Simulation summary

At the DFT-r2SCAN level, In2 Pd1 Sr2 (No. 12) shows a 4d orbital population per Pd atom (occupied states) of 9.5, a normalized first moment of the occupied Pd 4d projected density of states about E_F of -2.95 eV, a 5s orbital population per In atom (occupied states) of 1.5, a normalized first moment of the occupied In 5s projected density of states about E_F of -5.32 eV, a 5p orbital population per In atom (occupied states) of 2.6 and a normalized first moment of the occupied In 5p projected density of states about E_F of -1.67 eV.

According to r2SCAN+rVV10, Ba2 In1 Se5 Tm1 (No. 36) has a m*_h,b of 0.55 m_e, an effective hole mass along the crystallographic c axis of 2.3 m_e and a hole mass along the a-axis of 2.4 m_e.